First-principles data

* MgPt2In [P4/mmm]: MS2 mean atomic volume 16.2 A^3/atom